{"formula": "diamond cubic Si", "sg": "Fd3̄m, no. 227", "case": "nearest-neighbor Te_{Si}–Te_{Si} pair, charge 0, atom: Te with 3 Si at 2.57 to 2.58 Å, part of the defect", "xc": "r²SCAN ΔSCF", "remark": "such values missed their lab check, which had only other elements; one k-point can split like atoms by about 0.3 eV; less sure, as charge may have moved towards the hole", "Te 3d BE shift referenced to the tellurium-on-silicon defect with charge +2 [eV]": -1.49, "final-state contribution to the Te 3d core-level shift relative to Te on the Si site in charge state +2 [eV]": -0.07}
{"formula": "cubic GaP", "case": "point defect Pt_{Ga}, net spin 2 μB at charge +1 and 3 μB at charge 0", "xc": "DFT (r2SCAN)", "remark": "the spin is unsure; such values missed their lab check", "E_rel (q = +1, from the q = 0 geometry) [eV]": 0.09, "HR factor, q = +1, starting at the q = 0 geometry": 4.4, "effective phonon energy ħΩ in charge state +1, along the +1/0 configuration coordinate [meV]": 17, "E_rel (q = 0, from the q = +1 geometry) [eV]": 0.10, "HR factor, q = 0, starting at the q = +1 geometry": 4.8, "effective phonon energy ħΩ in charge state 0, along the +1/0 configuration coordinate [meV]": 18}
{"formula": "hydroxylated wurtzite-phase ZnO(101̄0) carrying 3.0 terminal and 3.0 bridging OH with 3.0 co-adsorbed H₂O per nm²", "case": "C atom (in C5HF6O2; bonded to 3 F and C; one of 2 alike) of reacted hexafluoroacetylacetone (enol) (split into C5HF6O2 (on Zn) and H (on O)), coverage 0.75 per nm²", "xc": "HSE06 ΔSCF on r²SCAN+rVV10 geometries", "remark": "not checked against measurements; other products may be lower", "C 1s BE shift relative to the free Hhfac molecule (C bonded to 3 F and C), 2-atom average [eV]": -1.54}
{"formula": "gaseous InMe2(NH3)", "case": "name: amminedimethylindium", "xc": "G0W0@ωB97X-D3(BJ)//ωB97X-D3(BJ)", "remark": "not checked against measurements", "ionization energy of occupied level 13, counted from the highest, degenerate levels grouped [eV]": 29.0}
{"formula": "MoSi₂", "sg": "I4/mmm, no. 139", "case": "(001) cleavage through a layer of substitutional Fe on Mo sites, C11b structure, 2.44 Fe per nm² or 1 per 4 primitive cells of the plane, neutral cell, cut between atomic planes 1.33 Å apart, with Si outermost on both sides", "xc": "r²SCAN+rVV10 on r²SCAN geometries", "remark": "not checked against measurements", "change in work of separation per Fe solute atom vs. the undoped crystal, without surface relaxation [eV]": -0.97, "σ_max of the rigid traction–separation curve (estimated at the r²SCAN peak position) [GPa]": 34.2, "peak traction change Δσ_max/σ_max,0 relative to the pure crystal (estimated at the r²SCAN peak opening) [%]": -5.9}
{"formula": "Ni₂Al₃", "sg": "P3̄m1, no. 164", "case": "self-supporting film (orientation (112̄0), thickness 1.4 nm), 7 atomic layers, 300 K, current along [0001]", "xc": "RPBE on rescaled r²SCAN geometries", "remark": "not checked against measurements", "ballistic conductance per unit width at E − EF = -0.2 eV [G₀/nm]": 10.6, "ballistic conductance per unit width at E − EF = -0.1 eV [G₀/nm]": 10.2, "ballistic conductance per unit width at E − EF = +0.1 eV [G₀/nm]": 9.65, "ballistic conductance per unit width at E − EF = +0.2 eV [G₀/nm]": 9.59}
{"formula": "θ-Al2O3", "sg": "C2/m", "case": "interstitial H next to interstitial H, charge -1, spin 1/2, about C1 symmetry, nucleus: O with 4 Al at 1.83 to 2.01 Å, 2.24 Å from the atom with the most spin", "xc": "hybrid DFT (HSE06)", "remark": "this charge is never the stable one", "l = 1 component of the spin population in the atom's PAW sphere [electrons]": 0.023}
{"formula": "CH3CHCH adsorbed on Al-terminated NiAl(100)", "xc": "RPBE//rev-vdW-DF2", "remark": "the same calculation in rev-vdW-DF2 missed its lab check", "formation energy relative to CH₄(g) and H₂(g) [eV]": 2.72}
{"formula": "ruthenocene on clean Pt(111)", "case": "coverage 0.94 per nm², intact", "xc": "r²SCAN+rVV10", "remark": "the program warned about an electronic state; partly dissociated, with a bond stretched by over 18%", "shortest bond from adsorbate Ru to surface Pt [Å]": 2.50, "shortest bond from adsorbate C to surface Pt [Å]": 2.07, "largest Δr(Ru–C) upon adsorption [Å]": 2.369, "largest change in C–C bond distance upon adsorption [Å]": 0.088, "largest Δr(C–H) upon adsorption [Å]": 0.019}
{"formula": "reaction Ti(N(CH3)2)* + H* → Ti* + HN(CH3)2* on Si/Ti-terminated Ti5Si3(0001)", "xc": "harmonic transition-state theory on r²SCAN+rVV10//rev-vdW-DF2", "remark": "the same calculation in rev-vdW-DF2 missed its lab check on barriers; run without spin, with rev-vdW-DF2's change with spin added; the program warned about an electronic state; the saddle is only one stage's, and another may be higher; DFT didn't follow the whole path", "log10 of the forward reaction rate per site in s⁻¹ at unit coverages and 200 °C": -8.9, "log10 of the forward reaction rate per site in s⁻¹ at unit coverages and 300 °C": -5.0, "log10 of the forward reaction rate per site in s⁻¹ at unit coverages and 400 °C": -2.2, "log10 of the site-normalized backward rate constant in s⁻¹ at unit coverages, 300 °C": 10.8}
{"formula": "Al₇BN₈", "sg": "Cm, no. 8", "case": "point defect Au_{Al}, an ordered alloy, on the 4b site with 4 N neighbours at a mean 1.90 Å, with the pure elements as reservoirs", "xc": "r²SCAN with HSE06 band edges", "remark": "not converged with the cell's size; not checked against measurements", "formation energy with the Fermi level at midgap [eV]": 7.33, "q minimizing the formation energy E_f(q) at EF = Eg/2 above the VBM [e]": -1}
{"formula": "aqueous Si-Ge scission with F⁻ as the etching species (Si(OH)₃-Ge(GeH₃)₃ cluster for SiGe)", "case": "3 further explicit waters, etchant at 1 mol/L, associative path", "xc": "ωB97M-V/SMD//B3LYP-D4", "remark": "this method missed its lab check", "free energy of the product complex with respect to the isolated reactants at 25 °C [kJ mol⁻¹]": -60.3}
{"formula": "bare monoclinic HfO₂ (1̄11) slab", "case": "band of the symmetric Si-C stretch of CH3 bonded to Si (one mode per cell) at the reacting site after the step SiMe3Cl → SiMe3* + Cl*, 1.3 nm² cell", "xc": "DFT (PBEsol)", "remark": "not checked against measurements; the product may have lower forms", "IR intensity per cell with the field normal to the surface [km/mol]": 0.5}
{"formula": "α-SnO", "case": "point defect K_{Sn}", "xc": "DD-RSH-CAM + a hydrogenic model with r²SCAN's band mass", "remark": "an unsure finite-size correction; the host's gap may be too wide; this method missed its lab check", "charge-state transition level (0/-) under the CBM [eV]": 0.45}
{"formula": "CH₃CHI adsorbed on Mo(110) already carrying 3.6 PF₃ adsorbates per square nanometre", "case": "1.12 nm² cell", "xc": "r²SCAN+rVV10//rev-vdW-DF2", "remark": "the same calculation in rev-vdW-DF2 missed its lab check on clean surfaces", "formation energy E_f with respect to gaseous CH₄, HI and H₂ [eV]": 1.92}
{"formula": "gaseous Cu(thd)2", "case": "name: bis(2,2,6,6-tetramethyl-3,5-heptanedionato)copper", "xc": "ωB97X-D3(BJ)", "E_ZPE [eV]": 15.498}
{"formula": "subsurface interstitial N under the Sc-terminated ScSi(010) surface", "case": "axes c < a < b, the most weakly bound atom of an adsorbed layer of 10.3 N atoms/nm² (6 per cell), with the others left on the surface, most stable site 2.15 to 4.3 Å deep", "xc": "RPBE on rescaled rev-vdW-DF2 geometries", "remark": "the same calculation in rev-vdW-DF2 missed its lab check on pure metals; a host atom moved far off its site", "energy relative to adsorbed N [eV]": 0.40}
{"formula": "indium zinc oxide (amorphous, 1 In per 5 Zn)", "case": "O atom (bonded to 4 Zn; 2.59 Å from the defect) at an O vacancy holding one H (charge -1; as H on metal; the missing O was bonded to 4 Zn; nearest metals Zn at 1.7 Å, Zn at 1.8 Å, Zn at 1.9 Å, Zn at 2.1 Å and Zn at 3.2 Å)", "xc": "DFT (r2SCAN)", "remark": "such values missed their lab check; a learned potential made the glass; it may ionize in a larger cell; metals trap two of the electrons, and in HSE06 such forms are almost never as stable as charge +1; the sign means little, as η is near 1", "¹⁷O quadrupole coupling C_Q (eQV_zz/h) [MHz]": -2.26, "EFG asymmetry parameter η": 0.92}
{"formula": "pristine β-Ga₂O₃(010)", "case": "band of the Mo-O stretch of O bonded to two Ga and Mo (mixed with the Ga-O stretch of O bonded to two Ga and Mo; skeletal bend at Ga bonded to five O; one mode per cell) at the reacting site after the step MoO2Cl2 → MoO2Cl* + Cl*, 1.4 nm² cell", "xc": "r²SCAN+rVV10", "remark": "not checked against measurements; other bonds also changed, which the equation doesn't show; the product may have lower forms", "IR intensity per cell with the field normal to the surface [km/mol]": 17}
{"formula": "α-cristobalite SiO2(101) with 4.9 single silanols per nm²", "case": "reaction O-Co(C5H5)* + H2O2 → O-Co(OOH)* + CpH (co-reactant's ligand exchange; following O-H* + CoCp2 → O-Co(C5H5)* + CpH; the grafted Co is bonded to one O and one OH of the surface), 1.63 nm² cell", "xc": "transition-state theory on RPBE//r²SCAN+rVV10", "remark": "r2SCAN+rVV10 missed its lab check on barriers; a lower path may exist; a spin crossing wasn't calculated; the reference surface isn't in its lowest form; the reference surface relaxed to a lower form; the surface rearranged as it relaxed", "log10 of the rate constant in s⁻¹ from the adsorbed state at 300 °C": 5.0, "log10 of the rate constant in s⁻¹ from the adsorbed state at 400 °C": 6.3}
{"formula": "hydrogen interstitial defect in amorphous In-Al-Zn oxide of metal composition In:Al:Zn = 3:1:2", "xc": "HSE06 + transition-state theory with r²SCAN prefactors", "remark": "a learned potential made the glass; the activation energy is too high, to judge by measurements on In-Ga-Zn oxides", "standard deviation over samples of Ea for defect diffusion, charge state +1, T from 100 to 400 °C [eV]": 0.16}
{"formula": "Rh", "sg": "Fm3̄m, no. 225", "case": "interstitial H paired with Ti substituting for Rh, 108-site supercell, 2.07 Å apart, sharing 4 host neighbours, H beside 5 Rh", "xc": "DFT (r2SCAN)", "V_rel(pair) − ΣV_rel(isolated defects) [Å³]": -0.2, "largest displacement among the host lattice atoms [Å]": 0.06, "Bader charge on Ti [e]": 1.53, "shortest Ti-Rh interatomic distance [Å]": 2.64, "distance of the titanium atom from its nominal lattice position [Å]": 0.07, "Bader charge on H [e]": -0.14}
{"formula": "V_Ga near the interface of Al₂O₃ with the As-terminated (001) face of In₀.₅Ga₀.₅As", "case": "8.3 Å into the In0.5Ga0.5As from interface 1, the upper As-terminated (001) face of In0.5Ga0.5As against Al2O3, at a site bonded to 4 As, Fermi level at the VBM of In0.5Ga0.5As, against α-Ga", "xc": "hybrid DFT (HSE06)", "remark": "one site in one model; a hybrid's energy for a metal is a doubtful reference; not checked against measurements", "defect formation energy in charge state -3 [eV]": 4.83}
{"formula": "amorphous SiOₓ with x = 1.5 (modelled as Si44O66)", "case": "one He atom, at one cell's lowest site, centred 2.85 Å from the nearest atom of the undisturbed glass, closest contact He to O 2.87 Å", "xc": "r²SCAN+rVV10", "remark": "not checked against measurements; the glass is a bond-switching model", "dissolution energy (referenced to the free gas, negative if favorable) [eV]": -0.04, "zero-point energy correction to the solution energy [eV]": 0.02}
{"formula": "a-HfO₂-coated a-InGaZnO₄", "case": "O atom (bonded to 3 Hf at 2.10 to 2.19 Å; 2.4 Å from the defect's centre; 2.0 Å into the amorphous HfO2 from the interface) at an O vacancy (charge +2; 3.3 Å into the amorphous HfO2 from the interface) in a stack", "xc": "r²SCAN ΔSCF on HSE06 geometries", "remark": "atoms' shifts narrowly missed their lab check; one small model of the interface", "defect-induced shift in the O 1s binding energy of the same atom [eV]": 0.58}
{"formula": "bare anatase TiO2(001)", "case": "etch step Cl2(g) → Cl (on 1 O and 1 Ti) + Cl (on 1 Ti), with the surface's Ti-O parted (Cl2 breaking its Cl-Cl bond), 1.28 nm² cell", "xc": "RPBE//r²SCAN+rVV10", "remark": "not checked against measurements; a higher saddle may lie on the way; a lower path may exist; the saddle covers only a later part of the step; the saddle covers only part of the step; the surface is metastable, as it has a lower form", "barrier height for the reverse reaction [eV]": 0.27}
{"formula": "ZnSe", "sg": "F4̄3m, no. 216", "case": "in shear on (111) along [1-10], other stresses relaxed", "xc": "DFT (r2SCAN)", "ε⊥ (normal to the slip plane) at shear strain γ = 42% [%]": -1.8, "ε⊥ (normal to the slip plane) at shear strain γ = 45.5% [%]": -2.1}
{"formula": "bare RuO₂(110) surface", "case": "ordered monolayer of the carboxylic acid C5H10O2 (R-COOH → RCOO* + H*, R = butyl, H* on a surface anion), 2.55 molecules per nm², 1 per cell", "xc": "BEEF-vdW on rev-vdW-DF2 geometries", "remark": "not checked against measurements; r2SCAN+rVV10's magnetism here may be an artefact; without spin, though the layer may be magnetic", "monolayer formation energy per molecule from the uncoated substrate and the vapor (negative values favorable) [eV]": -2.55}
{"formula": "O vacancy with added F near the interface of monoclinic HfO₂(001) on amorphous SiO₂", "case": "2.5 Å into the monoclinic HfO2 from interface 1", "xc": "DFT (r2SCAN)", "remark": "one site in one model; shallow levels aren't counted", "stable charge across the gap of monoclinic HfO2 [e]": 1}
{"formula": "β-Si₃N₄(0001) with respective NH₂ and NH surface densities of 6.0 and 6.0 nm⁻²", "case": "reaction N-Al(NH2)(OiPr)* + NH3 → N-Al(NH2)2* + iPrOH (co-reactant's ligand exchange; following N-H* + AlMe2(OiPr) → N-AlMe(OiPr)* + CH4 and then N-AlMe(OiPr)* + NH3 → N-Al(NH2)(OiPr)* + CH4; the grafted Al is bonded to one N and two NH2 of the surface), 1.50 nm² cell", "xc": "r²SCAN+rVV10", "remark": "includes a rearrangement of the surface; other bonds change too", "change in zero-point energy upon adsorption, before any reaction [eV]": 0.08}
{"formula": "Ir(111) with no preadsorbed species", "case": "gain peak (mostly the umbrella of CH3 bonded to C) in the infrared difference spectrum (after less before, reacting groups only, field normal to the surface, 20 cm-1 line width) of the step Pt(MeCp)Me3 → Pt(MeCp)Me2* + Me*, 1.0 nm² cell", "xc": "r²SCAN+rVV10", "remark": "such values missed their lab check in r2SCAN+rVV10; other bonds also changed, which the equation doesn't show; the product may have lower forms", "harmonic vibrational wavenumber ν̃ [1/cm]": 1360}
{"formula": "V-doped 2H-WSe₂ (P63/mmc, 12.5% of W sites substituted, 2.0×10²¹ cm⁻³)", "case": "bulk layered crystal, periodic array of neutral dopants, at the undoped r2SCAN+rVV10 lattice, no spin-orbit coupling", "xc": "r²SCAN on r²SCAN+rVV10 geometries", "remark": "the same calculation in HSE06 missed its lab check; the mass is rough, as the band is strongly mixed; the sampled k-points may miss some valleys", "optical effective mass of holes m*_opt [m₀]": 1.05, "bare plasma frequency ωp [eV]": 1.63}